Relaxed structures from a DFT study of Ti substituting for Al at the coincidence interface of RuAl(110) with Ta-terminated WC-type TaN(0001)

They can include metastable forms and reference structures, such as a clean host or a free molecule. Learned potentials proposed many of the starting structures, and made any amorphous part.

A periodic cell (Al71N60Ru72Ta80Ti), relaxed in r2SCAN with the first 64 atoms held:
284
Lattice="5.9655 8.4365 0 -11.931 8.4365 0 0.6049 -0.4314 24.0188" pbc="T T T"
Ru -0.198 3.877 0.05
Ru 2.674 3.873 0.046
Ru -9.371 7.977 0.029
Ru 2.785 8.096 0.05
Ru 5.657 8.091 0.046
Ru -6.388 12.195 0.029
Ru -3.021 3.96 0.136
Ru -6.536 7.944 0.085
Ru -0.039 8.178 0.136
Ru -3.553 12.163 0.085
Al -7.869 5.762 0.229
Al -4.887 9.981 0.229
Al 1.196 1.733 0.281
Al -4.742 5.963 0.293
Al 4.179 5.951 0.281
Al -1.648 6.105 0.28
Al -1.759 10.181 0.293
Al 1.334 10.323 0.28
Al -1.744 1.773 0.514
Al 1.239 5.992 0.514
Al -7.832 10.123 0.498
Al -4.849 14.341 0.498
N -7.121 5.087 20.329
N -4.138 9.305 20.329
N 0.288 2.91 20.411
N 2.993 4.179 20.408
N -2.124 4.574 20.388
N 0.577 5.854 20.417
N -4.454 6.329 20.361
N -9.497 6.762 20.38
N 3.271 7.128 20.411
N -1.829 7.568 20.38
N -6.803 8.029 20.374
N 5.976 8.397 20.408
N 0.858 8.792 20.388
N -9.223 9.69 20.395
N 3.56 10.072 20.417
N -1.472 10.547 20.361
N -6.514 10.981 20.38
N 1.154 11.786 20.38
N -3.82 12.247 20.374
N -6.24 13.908 20.395
Ta -5.48 4.962 21.841
Ta -7.744 6.663 21.811
Ta -5.074 7.925 21.828
Ta -2.498 9.18 21.841
Ta -4.761 10.881 21.811
Ta -2.091 12.143 21.828
Ta -0.699 1.495 21.908
Ta 2.005 2.802 21.868
Ta -3.192 3.158 21.86
Ta -0.463 4.375 21.855
Ta 2.284 5.713 21.908
Ta -2.798 6.119 21.855
Ta 4.987 7.02 21.868
Ta -0.21 7.376 21.86
Ta -10.173 8.265 21.854
Ta 2.52 8.593 21.855
Ta -7.499 9.578 21.879
Ta 0.185 10.337 21.855
Ta -7.19 12.484 21.854
Ta -4.517 13.796 21.879
Ru -2.602 7.623 24.012
Ru 0.381 11.841 24.012
Al -4.74 3.881 2.287
Ru -6.286 5.934 2.276
Ru -3.243 5.974 2.314
Al -10.755 8.018 2.333
Al -4.775 8.025 2.268
Al -1.757 8.1 2.291
Ru -6.264 10.118 2.335
Ru -3.3 10.153 2.281
Ru -0.261 10.193 2.318
Al -7.772 12.236 2.332
Al -1.794 12.242 2.266
Ru -3.281 14.336 2.336
Ru -0.244 1.739 2.409
Al -1.72 3.863 2.391
Al 1.211 3.879 2.355
Ru -0.287 5.989 2.381
Ru 2.742 5.958 2.404
Al -7.818 8.031 2.36
Al 1.261 8.082 2.39
Al 4.194 8.099 2.354
Ru -9.308 10.164 2.39
Ru 2.694 10.207 2.384
Al -4.835 12.249 2.361
Ru -6.325 14.382 2.391
Al -7.75 5.935 4.449
Al -4.783 5.945 4.409
Ru -9.263 8.046 4.435
Ru -6.254 8.041 4.408
Ru -3.273 8.053 4.414
Al -4.767 10.152 4.446
Al -1.785 10.162 4.43
Ru -6.279 12.265 4.435
Ru -3.269 12.258 4.409
Ru -0.293 12.272 4.408
Al -1.775 1.748 4.509
Al 1.19 1.741 4.537
Ru 2.695 3.841 4.457
Ru -3.272 3.855 4.451
Ru -0.286 3.863 4.48
Al -1.783 5.963 4.485
Al 1.224 5.965 4.491
Al 4.173 5.957 4.539
Ru -0.286 8.069 4.455
Ru 2.697 8.08 4.478
Ru 5.674 8.061 4.459
Al -7.752 10.151 4.461
Al 1.199 10.181 4.502
Al -4.769 14.369 4.463
Al -4.776 3.821 6.546
Al -7.75 8.046 6.487
Al -4.775 8.045 6.526
Al -4.768 12.264 6.488
Al -1.786 12.259 6.528
Ru -0.298 1.756 6.621
Al 1.207 3.85 6.565
Al -1.788 3.853 6.596
Ru -6.263 5.929 6.554
Ru -3.3 5.937 6.559
Ru -0.273 5.96 6.599
Ru 2.681 5.97 6.623
Al -1.787 8.04 6.555
Al -10.724 8.073 6.552
Al 1.201 8.078 6.603
Al 4.182 8.074 6.571
Ru -3.285 10.144 6.552
Ru -9.217 10.177 6.579
Ru -6.26 10.156 6.563
Ru -0.306 10.152 6.588
Ru 2.698 10.184 6.624
Al -7.743 12.292 6.553
Ru -6.236 14.396 6.582
Ru -3.277 14.373 6.564
Al -4.828 5.923 8.645
Ru -9.184 8.05 8.629
Ru -6.319 8.046 8.624
Al -1.858 10.15 8.643
Ru -6.207 12.278 8.629
Ru -3.337 12.266 8.623
Al 1.28 1.736 8.661
Ru -3.307 3.82 8.742
Ru -0.256 3.851 8.73
Ru 2.692 3.881 8.671
Al -7.761 5.902 8.674
Ti -1.792 5.917 8.675
Al 4.249 5.973 8.664
Ru -3.293 8.027 8.675
Ru -0.317 8.069 8.75
Ru 2.716 8.089 8.728
Ru 5.679 8.096 8.671
Al -4.791 10.136 8.675
Al 1.187 10.138 8.745
Al -7.731 10.202 8.687
Ru -0.294 12.228 8.671
Al -4.747 14.419 8.689
Al -1.764 1.766 8.763
Al 1.211 5.996 8.763
Al -4.853 8.013 10.52
Al -10.686 8.101 10.531
Al -1.863 12.231 10.513
Al -7.706 12.32 10.53
Al -7.742 8.058 10.742
Al -4.76 12.277 10.742
Al -4.895 3.647 10.793
Al -1.767 3.871 10.751
Al 1.343 3.999 10.777
Al -1.908 7.86 10.798
Al 1.223 8.082 10.751
Al 4.319 8.218 10.771
Ru -0.039 1.861 10.914
Ru -3.568 5.833 10.941
Ru 2.944 6.077 10.919
Ru -0.577 10.054 10.927
Ru -6.386 5.861 10.994
Ru -0.206 5.952 11.047
Ru -3.403 10.08 10.988
Ru -9.144 10.199 10.991
Ru -6.269 10.199 10.982
Ru 2.757 10.169 11.042
Ru -6.16 14.42 10.991
Ru -3.285 14.415 10.981
Ta -0.806 1.468 13.211
Ta 1.921 2.691 13.212
Ta -3.093 3.264 13.212
Ta -0.411 4.422 13.209
Ta -5.359 4.97 13.226
Ta 2.18 5.686 13.214
Ta -2.683 6.225 13.214
Ta -7.787 6.587 13.182
Ta 4.904 6.91 13.21
Ta -0.107 7.482 13.214
Ta -5.109 7.892 13.155
Ta -10.248 8.251 13.153
Ta 2.57 8.642 13.21
Ta -2.372 9.19 13.223
Ta -7.543 9.56 13.177
Ta 0.299 10.439 13.209
Ta -4.803 10.805 13.181
Ta -2.125 12.112 13.151
Ta -7.264 12.47 13.152
Ta -4.56 13.778 13.177
N -7.108 5.08 14.649
N -6.834 8.013 14.64
N -4.126 9.298 14.649
N -9.256 9.666 14.649
N -6.55 10.938 14.639
N -3.851 12.231 14.638
N -6.274 13.885 14.648
N -3.568 15.156 14.639
N 0.261 2.881 14.682
N -4.735 3.389 14.711
N 2.963 4.168 14.654
N -2.069 4.628 14.693
N 0.556 5.868 14.686
N -4.415 6.34 14.658
N 3.243 7.1 14.682
N -1.752 7.608 14.713
N 5.945 8.387 14.652
N 0.914 8.847 14.695
N 3.539 10.087 14.685
N -1.431 10.558 14.657
Ta -0.706 1.501 16.099
Ta 1.98 2.774 16.089
Ta -3.071 3.216 16.103
Ta -0.399 4.46 16.102
Ta -5.444 4.925 16.088
Ta 2.276 5.719 16.1
Ta -2.761 6.183 16.096
Ta -7.837 6.609 16.065
Ta 4.963 6.993 16.088
Ta -0.088 7.434 16.104
Ta -5.144 7.881 16.057
Ta -10.244 8.264 16.064
Ta 2.583 8.679 16.102
Ta -2.461 9.144 16.087
Ta -7.548 9.545 16.07
Ta 0.221 10.401 16.095
Ta -4.854 10.827 16.065
Ta -2.161 12.099 16.056
Ta -7.261 12.483 16.063
Ta -4.565 13.763 16.069
N 0.294 2.91 17.542
N 2.986 4.185 17.534
N -2.084 4.612 17.539
N -7.142 5.061 17.505
N 0.597 5.867 17.544
N -4.457 6.329 17.516
N 3.277 7.128 17.542
N -1.78 7.579 17.533
N -6.839 8.018 17.506
N 5.968 8.403 17.534
N 0.899 8.831 17.539
N -4.159 9.28 17.505
N -9.237 9.676 17.522
N 3.58 10.085 17.544
N -1.474 10.547 17.516
N -6.552 10.956 17.511
N 1.203 11.797 17.532
N -3.856 12.236 17.506
N -6.254 13.894 17.522
N -3.57 15.174 17.511
Ta -7.832 6.616 18.94
Ta -5.145 7.881 18.943
Ta -4.849 10.834 18.94
Ta -2.162 12.099 18.943
Ta -0.701 1.505 18.997
Ta 1.992 2.781 18.976
Ta -3.088 3.194 18.978
Ta -0.405 4.459 18.983
Ta -5.451 4.919 18.954
Ta 2.282 5.723 18.997
Ta -2.78 6.162 18.967
Ta 4.975 6.999 18.976
Ta -0.106 7.412 18.978
Ta -10.229 8.283 18.964
Ta 2.578 8.678 18.983
Ta -2.469 9.137 18.954
Ta -7.535 9.562 18.968
Ta 0.203 10.38 18.967
Ta -7.246 12.501 18.964
Ta -4.552 13.78 18.968

A periodic cell (Al71N60Ru72Ta80Ti), relaxed in r2SCAN with the first 64 atoms held:
284
Lattice="5.9655 8.4365 0 -11.931 8.4365 0 0.6049 -0.4314 24.0188" pbc="T T T"
Ru -0.198 3.877 0.05
Ru 2.674 3.873 0.046
Ru -9.371 7.977 0.029
Ru 2.785 8.096 0.05
Ru 5.657 8.091 0.046
Ru -6.388 12.195 0.029
Ru -3.021 3.96 0.136
Ru -6.536 7.944 0.085
Ru -0.039 8.178 0.136
Ru -3.553 12.163 0.085
Al -7.869 5.762 0.229
Al -4.887 9.981 0.229
Al 1.196 1.733 0.281
Al -4.742 5.963 0.293
Al 4.179 5.951 0.281
Al -1.648 6.105 0.28
Al -1.759 10.181 0.293
Al 1.334 10.323 0.28
Al -1.744 1.773 0.514
Al 1.239 5.992 0.514
Al -7.832 10.123 0.498
Al -4.849 14.341 0.498
N -7.121 5.087 20.329
N -4.138 9.305 20.329
N 0.288 2.91 20.411
N 2.993 4.179 20.408
N -2.124 4.574 20.388
N 0.577 5.854 20.417
N -4.454 6.329 20.361
N -9.497 6.762 20.38
N 3.271 7.128 20.411
N -1.829 7.568 20.38
N -6.803 8.029 20.374
N 5.976 8.397 20.408
N 0.858 8.792 20.388
N -9.223 9.69 20.395
N 3.56 10.072 20.417
N -1.472 10.547 20.361
N -6.514 10.981 20.38
N 1.154 11.786 20.38
N -3.82 12.247 20.374
N -6.24 13.908 20.395
Ta -5.48 4.962 21.841
Ta -7.744 6.663 21.811
Ta -5.074 7.925 21.828
Ta -2.498 9.18 21.841
Ta -4.761 10.881 21.811
Ta -2.091 12.143 21.828
Ta -0.699 1.495 21.908
Ta 2.005 2.802 21.868
Ta -3.192 3.158 21.86
Ta -0.463 4.375 21.855
Ta 2.284 5.713 21.908
Ta -2.798 6.119 21.855
Ta 4.987 7.02 21.868
Ta -0.21 7.376 21.86
Ta -10.173 8.265 21.854
Ta 2.52 8.593 21.855
Ta -7.499 9.578 21.879
Ta 0.185 10.337 21.855
Ta -7.19 12.484 21.854
Ta -4.517 13.796 21.879
Ru -2.602 7.623 24.012
Ru 0.381 11.841 24.012
Al -4.741 3.882 2.288
Ru -6.282 5.934 2.282
Ru -3.243 5.974 2.318
Al -10.756 8.018 2.334
Al -4.776 8.023 2.267
Al -1.757 8.1 2.287
Ru -6.263 10.117 2.336
Ru -3.3 10.151 2.282
Ru -0.264 10.192 2.313
Al -7.772 12.236 2.33
Al -1.794 12.242 2.267
Ru -3.281 14.335 2.335
Ru -0.245 1.739 2.406
Al -1.72 3.863 2.391
Al 1.21 3.879 2.356
Ru -0.289 5.99 2.385
Ru 2.739 5.957 2.409
Al -7.816 8.03 2.36
Al 1.264 8.08 2.39
Al 4.193 8.097 2.358
Ru -9.304 10.163 2.385
Ru 2.694 10.207 2.382
Al -4.833 12.248 2.361
Ru -6.326 14.381 2.39
Al -7.751 5.933 4.447
Al -4.765 5.944 4.432
Ru -9.261 8.043 4.434
Ru -6.251 8.038 4.409
Ru -3.271 8.055 4.409
Ru -0.288 8.068 4.45
Al -4.767 10.15 4.448
Al -1.783 10.164 4.432
Ru -6.28 12.262 4.434
Ru -3.27 12.256 4.41
Ru -0.292 12.276 4.409
Al -1.776 1.746 4.496
Al 1.208 1.74 4.515
Ru 2.696 3.844 4.457
Ru -3.272 3.85 4.451
Ru -0.286 3.858 4.481
Al -1.783 5.961 4.501
Al 1.207 5.963 4.513
Al 4.175 5.959 4.537
Ru 2.694 8.08 4.483
Ru 5.675 8.062 4.463
Al -7.752 10.148 4.463
Al 1.181 10.181 4.479
Al -4.77 14.368 4.461
Al -4.775 3.832 6.545
Al -7.751 8.047 6.487
Al -4.769 8.04 6.526
Al -4.768 12.266 6.488
Al -1.786 12.259 6.526
Ru -0.28 1.751 6.589
Al -1.79 3.85 6.599
Al 1.208 3.86 6.565
Ru -6.267 5.931 6.55
Ru -3.285 5.936 6.59
Ru -0.291 5.955 6.625
Ru 2.688 5.974 6.622
Al -1.784 8.044 6.551
Al -10.718 8.067 6.552
Al 1.188 8.066 6.605
Al 4.184 8.081 6.576
Ru -3.284 10.147 6.552
Ru -9.222 10.177 6.583
Ru -6.258 10.155 6.564
Ru -0.301 10.157 6.589
Ru 2.677 10.18 6.595
Al -7.742 12.289 6.554
Ru -6.236 14.399 6.582
Ru -3.275 14.372 6.563
Al -4.85 5.932 8.647
Ru -6.321 8.048 8.624
Ru -9.186 8.052 8.63
Al -1.855 10.134 8.648
Ru -6.203 12.268 8.63
Ru -3.333 12.257 8.623
Al 1.256 1.748 8.662
Ti -1.77 1.774 8.694
Ru -3.313 3.851 8.741
Ru -0.259 3.883 8.725
Ru 2.692 3.874 8.672
Al -7.761 5.9 8.673
Al 4.253 5.958 8.663
Ru -3.281 8.005 8.67
Ru -0.318 8.05 8.744
Ru 2.715 8.069 8.735
Ru 5.691 8.077 8.674
Al -4.779 10.12 8.675
Al 1.196 10.133 8.747
Al -7.731 10.201 8.689
Ru -0.295 12.221 8.67
Al -4.737 14.404 8.689
Al -1.797 5.925 8.751
Al 1.217 5.991 8.762
Al -4.844 8.012 10.514
Al -10.678 8.099 10.536
Al -1.859 12.229 10.513
Al -7.702 12.319 10.53
Al -1.767 3.852 10.748
Al -7.741 8.058 10.742
Al -4.757 12.274 10.743
Al -4.889 3.651 10.793
Al 1.34 3.998 10.774
Al -1.903 7.869 10.789
Al 1.209 8.077 10.752
Al 4.325 8.219 10.778
Ru -0.03 1.857 10.925
Ru -3.553 5.837 10.929
Ru 2.945 6.079 10.912
Ru -0.569 10.058 10.93
Ru -6.384 5.861 10.989
Ru -0.227 5.941 11.043
Ru -3.4 10.078 10.989
Ru -9.143 10.203 10.993
Ru -6.266 10.195 10.981
Ru 2.739 10.157 11.046
Ru -6.158 14.416 10.989
Ru -3.282 14.412 10.98
Ta -0.804 1.467 13.217
Ta 1.922 2.694 13.213
Ta -3.093 3.264 13.214
Ta -0.411 4.423 13.206
Ta -5.356 4.971 13.224
Ta 2.178 5.687 13.21
Ta -2.685 6.226 13.21
Ta -7.786 6.587 13.182
Ta 4.903 6.908 13.21
Ta -0.11 7.483 13.215
Ta -5.109 7.895 13.151
Ta -10.249 8.254 13.155
Ta 2.57 8.644 13.209
Ta -2.375 9.189 13.223
Ta -7.542 9.56 13.178
Ta 0.294 10.443 13.211
Ta -4.803 10.805 13.182
Ta -2.127 12.114 13.15
Ta -7.264 12.469 13.152
Ta -4.559 13.779 13.178
N -7.109 5.08 14.649
N -6.834 8.013 14.639
N -4.126 9.299 14.649
N -9.256 9.667 14.65
N -6.55 10.938 14.639
N -3.852 12.232 14.639
N -6.273 13.885 14.648
N -3.568 15.156 14.64
N 0.26 2.882 14.682
N -4.735 3.39 14.711
N 2.962 4.169 14.654
N -2.069 4.629 14.692
N 0.555 5.869 14.684
N -4.415 6.34 14.657
N 3.243 7.099 14.681
N -1.753 7.609 14.712
N 5.945 8.387 14.655
N 0.913 8.847 14.693
N 3.537 10.087 14.688
N -1.433 10.558 14.657
Ta -0.707 1.501 16.101
Ta 1.98 2.775 16.089
Ta -3.071 3.216 16.103
Ta -0.4 4.461 16.101
Ta -5.444 4.926 16.087
Ta 2.276 5.719 16.099
Ta -2.761 6.183 16.095
Ta -7.837 6.609 16.065
Ta 4.962 6.993 16.088
Ta -0.088 7.434 16.103
Ta -5.144 7.881 16.056
Ta -10.244 8.265 16.064
Ta 2.583 8.679 16.102
Ta -2.461 9.144 16.088
Ta -7.548 9.545 16.07
Ta 0.221 10.401 16.096
Ta -4.854 10.827 16.065
Ta -2.162 12.099 16.056
Ta -7.261 12.483 16.064
Ta -4.565 13.764 16.07
N 0.294 2.91 17.543
N 2.985 4.185 17.534
N -2.084 4.613 17.539
N -7.142 5.061 17.505
N 0.597 5.867 17.544
N -4.457 6.329 17.516
N 3.276 7.128 17.542
N -1.78 7.579 17.532
N -6.839 8.018 17.506
N 5.968 8.403 17.534
N 0.899 8.831 17.539
N -4.159 9.28 17.505
N -9.237 9.676 17.523
N 3.579 10.085 17.545
N -1.475 10.548 17.516
N -6.552 10.956 17.511
N 1.203 11.797 17.532
N -3.856 12.236 17.506
N -6.254 13.895 17.522
N -3.57 15.174 17.512
Ta -7.832 6.616 18.94
Ta -5.145 7.881 18.943
Ta -4.849 10.834 18.94
Ta -2.162 12.099 18.943
Ta -0.701 1.505 18.997
Ta 1.992 2.781 18.977
Ta -3.088 3.194 18.978
Ta -0.405 4.459 18.983
Ta -5.451 4.919 18.954
Ta 2.281 5.724 18.996
Ta -2.78 6.162 18.967
Ta 4.974 6.999 18.976
Ta -0.106 7.412 18.978
Ta -10.229 8.283 18.965
Ta 2.577 8.678 18.983
Ta -2.469 9.137 18.954
Ta -7.535 9.562 18.968
Ta 0.203 10.381 18.967
Ta -7.246 12.501 18.964
Ta -4.552 13.78 18.968

A periodic cell (Al71N60Ru72Ta80Ti), relaxed in r2SCAN with the first 64 atoms held:
284
Lattice="5.9655 8.4365 0 -11.931 8.4365 0 0.6049 -0.4314 24.0188" pbc="T T T"
Ru -0.198 3.877 0.05
Ru 2.674 3.873 0.046
Ru -9.371 7.977 0.029
Ru 2.785 8.096 0.05
Ru 5.657 8.091 0.046
Ru -6.388 12.195 0.029
Ru -3.021 3.96 0.136
Ru -6.536 7.944 0.085
Ru -0.039 8.178 0.136
Ru -3.553 12.163 0.085
Al -7.869 5.762 0.229
Al -4.887 9.981 0.229
Al 1.196 1.733 0.281
Al -4.742 5.963 0.293
Al 4.179 5.951 0.281
Al -1.648 6.105 0.28
Al -1.759 10.181 0.293
Al 1.334 10.323 0.28
Al -1.744 1.773 0.514
Al 1.239 5.992 0.514
Al -7.832 10.123 0.498
Al -4.849 14.341 0.498
N -7.121 5.087 20.329
N -4.138 9.305 20.329
N 0.288 2.91 20.411
N 2.993 4.179 20.408
N -2.124 4.574 20.388
N 0.577 5.854 20.417
N -4.454 6.329 20.361
N -9.497 6.762 20.38
N 3.271 7.128 20.411
N -1.829 7.568 20.38
N -6.803 8.029 20.374
N 5.976 8.397 20.408
N 0.858 8.792 20.388
N -9.223 9.69 20.395
N 3.56 10.072 20.417
N -1.472 10.547 20.361
N -6.514 10.981 20.38
N 1.154 11.786 20.38
N -3.82 12.247 20.374
N -6.24 13.908 20.395
Ta -5.48 4.962 21.841
Ta -7.744 6.663 21.811
Ta -5.074 7.925 21.828
Ta -2.498 9.18 21.841
Ta -4.761 10.881 21.811
Ta -2.091 12.143 21.828
Ta -0.699 1.495 21.908
Ta 2.005 2.802 21.868
Ta -3.192 3.158 21.86
Ta -0.463 4.375 21.855
Ta 2.284 5.713 21.908
Ta -2.798 6.119 21.855
Ta 4.987 7.02 21.868
Ta -0.21 7.376 21.86
Ta -10.173 8.265 21.854
Ta 2.52 8.593 21.855
Ta -7.499 9.578 21.879
Ta 0.185 10.337 21.855
Ta -7.19 12.484 21.854
Ta -4.517 13.796 21.879
Ru -2.602 7.623 24.012
Ru 0.381 11.841 24.012
Al -4.739 3.882 2.288
Ru -6.281 5.934 2.278
Ru -3.239 5.974 2.313
Al -10.755 8.019 2.334
Al -4.776 8.024 2.27
Al -1.755 8.101 2.286
Ru -6.263 10.118 2.335
Ru -3.298 10.151 2.281
Ru -0.259 10.191 2.318
Al -7.774 12.235 2.331
Al -1.792 12.242 2.27
Ru -3.281 14.337 2.332
Ru -0.245 1.74 2.41
Al -1.718 3.863 2.388
Al 1.21 3.88 2.355
Ru -0.288 5.989 2.385
Ru 2.738 5.958 2.41
Al -7.816 8.031 2.365
Al 1.264 8.082 2.389
Al 4.192 8.098 2.354
Ru -9.308 10.165 2.39
Ru 2.695 10.208 2.385
Al -4.833 12.248 2.361
Ru -6.329 14.382 2.384
Ru -3.267 3.852 4.449
Al -7.748 5.934 4.433
Al -4.752 5.947 4.411
Ru -9.261 8.045 4.44
Ru -6.252 8.037 4.416
Ru -3.267 8.056 4.408
Al -4.766 10.152 4.448
Al -1.784 10.166 4.43
Ru -6.283 12.265 4.432
Ru -3.271 12.262 4.412
Ru -0.286 12.276 4.413
Al -4.786 14.371 4.44
Al -1.776 1.748 4.511
Al 1.192 1.741 4.537
Ru 2.693 3.846 4.457
Ru -0.287 3.861 4.479
Al -1.783 5.961 4.503
Al 1.207 5.966 4.513
Al 4.175 5.961 4.538
Ru -0.287 8.071 4.45
Ru 2.694 8.079 4.48
Ru 5.672 8.065 4.457
Al -7.752 10.15 4.46
Al 1.2 10.182 4.502
Al -4.758 3.821 6.545
Ru -6.251 5.927 6.534
Al -7.752 8.043 6.497
Al -4.759 8.047 6.522
Al -10.733 8.077 6.549
Al -4.775 12.258 6.485
Al -1.787 12.259 6.523
Ru -3.293 14.372 6.538
Ru -0.3 1.753 6.619
Al -1.79 3.855 6.602
Al 1.201 3.853 6.566
Ru -3.287 5.94 6.588
Ru -0.286 5.961 6.625
Ru 2.684 5.97 6.621
Al -1.784 8.046 6.551
Al 1.194 8.073 6.602
Al 4.185 8.071 6.568
Ru -9.219 10.175 6.583
Ru -6.261 10.151 6.564
Ru -3.281 10.151 6.552
Ru -0.301 10.16 6.588
Ru 2.698 10.177 6.624
Al -7.74 12.289 6.553
Ru -6.233 14.396 6.583
Ti -7.77 5.935 8.6
Al -4.833 5.919 8.649
Ru -9.207 8.078 8.636
Ru -6.3 8.061 8.625
Al -1.854 10.132 8.647
Ru -6.203 12.276 8.63
Ru -3.341 12.252 8.623
Al 1.251 1.771 8.664
Ru -3.305 3.833 8.743
Ru -0.267 3.877 8.724
Ru 2.696 3.88 8.669
Al -1.798 5.921 8.748
Al 4.249 5.97 8.664
Ru -3.282 8.007 8.673
Ru -0.319 8.051 8.743
Ru 2.721 8.086 8.726
Ru 5.679 8.098 8.672
Al -4.776 10.126 8.675
Al 1.196 10.126 8.749
Al -7.728 10.205 8.69
Ru -0.291 12.212 8.665
Al -4.748 14.42 8.691
Al -1.764 1.777 8.763
Al 1.22 5.995 8.764
Al -4.837 8.011 10.523
Al -10.698 8.1 10.541
Al -1.86 12.234 10.513
Al -7.704 12.318 10.53
Al -1.768 3.861 10.742
Al -7.74 8.053 10.742
Al 1.217 8.077 10.744
Al -4.762 12.276 10.746
Al -4.886 3.649 10.79
Al 1.336 3.998 10.767
Al -1.904 7.869 10.789
Al 4.316 8.216 10.769
Ru -0.042 1.86 10.918
Ru -3.555 5.836 10.935
Ru 2.943 6.074 10.916
Ru -0.571 10.056 10.93
Ru -6.374 5.854 10.993
Ru -0.228 5.945 11.043
Ru -3.401 10.083 10.992
Ru -9.142 10.198 10.99
Ru -6.265 10.195 10.979
Ru 2.754 10.163 11.044
Ru -6.161 14.417 10.995
Ru -3.291 14.409 10.984
Ta -2.12 12.119 13.149
Ta -0.805 1.467 13.213
Ta 1.919 2.692 13.209
Ta -3.09 3.263 13.212
Ta -0.413 4.424 13.206
Ta -5.354 4.969 13.228
Ta 2.178 5.685 13.211
Ta -2.684 6.226 13.21
Ta -7.786 6.587 13.186
Ta 4.903 6.911 13.211
Ta -0.109 7.482 13.212
Ta -5.108 7.896 13.154
Ta -10.248 8.252 13.157
Ta 2.571 8.642 13.207
Ta -2.371 9.192 13.223
Ta -7.542 9.56 13.176
Ta 0.299 10.441 13.209
Ta -4.805 10.805 13.182
Ta -7.265 12.47 13.152
Ta -4.563 13.781 13.181
N -6.834 8.014 14.64
N -4.125 9.3 14.649
N -9.257 9.668 14.649
N -6.55 10.939 14.639
N -3.85 12.233 14.638
N -6.274 13.885 14.649
N -3.567 15.158 14.641
N 0.26 2.882 14.68
N -4.734 3.39 14.712
N 2.962 4.168 14.652
N -2.068 4.629 14.692
N -7.107 5.08 14.65
N 0.555 5.869 14.684
N -4.413 6.341 14.658
N 3.243 7.1 14.681
N -1.751 7.609 14.711
N 5.945 8.387 14.655
N 0.914 8.847 14.692
N 3.538 10.087 14.686
N -1.431 10.559 14.656
Ta -0.707 1.501 16.1
Ta 1.98 2.775 16.088
Ta -3.071 3.216 16.103
Ta -0.4 4.461 16.101
Ta -5.443 4.926 16.089
Ta 2.276 5.719 16.099
Ta -2.76 6.183 16.095
Ta -7.836 6.609 16.066
Ta 4.962 6.993 16.089
Ta -0.088 7.434 16.102
Ta -5.144 7.882 16.057
Ta -10.243 8.265 16.065
Ta 2.583 8.679 16.102
Ta -2.46 9.145 16.087
Ta -7.548 9.546 16.07
Ta 0.222 10.401 16.095
Ta -4.853 10.828 16.065
Ta -2.161 12.1 16.056
Ta -7.261 12.483 16.063
Ta -4.565 13.764 16.071
N 0.294 2.91 17.542
N 2.985 4.185 17.533
N -2.084 4.613 17.538
N -7.141 5.061 17.505
N 0.597 5.867 17.544
N -4.457 6.33 17.516
N 3.276 7.128 17.542
N -1.779 7.579 17.532
N -6.838 8.018 17.506
N 5.968 8.403 17.534
N 0.899 8.831 17.538
N -4.158 9.28 17.505
N -9.237 9.677 17.522
N 3.58 10.085 17.544
N -1.474 10.548 17.515
N -6.552 10.956 17.511
N 1.204 11.797 17.532
N -3.856 12.236 17.506
N -6.254 13.894 17.522
N -3.569 15.174 17.512
Ta -7.831 6.616 18.94
Ta -5.145 7.881 18.943
Ta -4.849 10.834 18.94
Ta -2.162 12.099 18.943
Ta -0.701 1.505 18.997
Ta 1.992 2.781 18.976
Ta -3.088 3.194 18.978
Ta -0.405 4.459 18.983
Ta -5.451 4.919 18.954
Ta 2.282 5.724 18.996
Ta -2.78 6.162 18.967
Ta 4.974 6.999 18.976
Ta -0.106 7.412 18.978
Ta -10.229 8.283 18.965
Ta 2.577 8.678 18.983
Ta -2.468 9.137 18.954
Ta -7.535 9.562 18.968
Ta 0.203 10.38 18.967
Ta -7.246 12.501 18.964
Ta -4.552 13.78 18.968
